Calculations on KNaLiRhH6 (F-43m) with LDA yield a formation energy per atom of -0.5 eV/atom.

With r2SCAN-L, we obtain for an atomically thin sheet of ordered GaTe0.375Se0.625 (Cm) (layer number N = 1) (remark: doubtful: it includes the strain energy of another functional's geometry) a formation energy per atom of -0.5 eV/atom.

Calculations on AlAs with r2SCAN yield a formation energy per atom of -0.6 eV/atom. Experimentally, AlAs (F-43m) has a formation enthalpy of -28 kcal/mol.

With WC, we obtain for Hf3Ti4N7 (I4mm) (remark: doubtful: it includes the strain energy of another functional's geometry) a formation energy per atom of -2.2 eV/atom.

With MACE-MPA-0 (machine-learned potential), we obtain for ScRhAs (P-62m) a formation energy per atom of -1.1 eV/atom.

With PBEsol, we obtain for In3PAs2 (Pm) a formation energy per atom of -0.2 eV/atom.

With HSE06, we obtain for Pd4Ni4Pt (I4/mmm) a formation energy per atom of -0.2 eV/atom.

Calculations on Ti3Au3Zn3AlGa2 (P-1) with PET-OMAD-S (machine-learned potential) yield a formation energy per atom of -0.4 eV/atom.

With optB88-vdW, we obtain for Y3Zn2Si4 (C2/m) (remark: doubtful: it includes the strain energy of another functional's geometry) a formation energy per atom of -0.6 eV/atom.

Calculations on TbCuSb2 (P4/nmm) with MS-B86bl (remark: doubtful: it includes the strain energy of another functional's geometry) yield a formation energy per atom of -0.7 eV/atom.

Calculations on BaAg2SiSe2Te2 (C2) with r2SCAN+rVV10+SOC (remark: doubtful: it includes the strain energy of another functional's geometry) yield a formation energy per atom of -0.7 eV/atom.

Calculations on La2PdO2 (I4/mmm) with AM05 (remark: doubtful: it includes the strain energy of another functional's geometry) yield a formation energy per atom of -2.4 eV/atom.

Calculations on Bi2Se3 (P2_1/m) with PBEsol yield a formation energy per atom of -0.4 eV/atom. In the lab, Bi2Se3 (R-3m) shows a formation enthalpy of -140.2 kJ/mol, or -0.2906 eV/atom.

With r2SCAN, we obtain for MgV5Ru6 (Immm) a formation energy per atom of -0.3 eV/atom.

Calculations on NbIr (Pnma) with MACE-MPA-0 (machine-learned potential) yield a formation energy per atom of -0.5 eV/atom.

With r2SCAN+SOC, we obtain for Pd5Zn4Al (P4/mmm) (remark: doubtful: it includes the strain energy of another functional's geometry) a formation energy per atom of -0.7 eV/atom.

Calculations on L12 AgCu3 (Pm-3m) with r2SCAN+rVV10 (remark: doubtful: it includes the strain energy of another functional's geometry) yield a formation energy per atom of 0.1 eV/atom.

With PET-OMat-S (machine-learned potential), we obtain for Cs3KNa4Se2Te2 (I4mm) a formation energy per atom of -1.1 eV/atom.

Calculations on ZrNbFe2P2 (Pmn2_1) with HSE06 yield a formation energy per atom of -0.7 eV/atom.

With r2SCAN, we obtain for PdTl2Br5Cl (I4mm) a formation energy per atom of -0.8 eV/atom.

Calculations on La3Au3Al4Ga2 (Cm) with PET-OMat-S (machine-learned potential) yield a formation energy per atom of -0.6 eV/atom.

Calculations on FeNiRh4S8 (F-43m) with r2SCAN yield a formation energy per atom of -0.5 eV/atom.

Calculations on Ca4Au2Ge (R-3m) with PET-OMat-S (machine-learned potential) yield a formation energy per atom of -0.7 eV/atom.

Calculations on Ga8S8Te3Se (Pmm2) with r2SCAN yield a formation energy per atom of -0.7 eV/atom.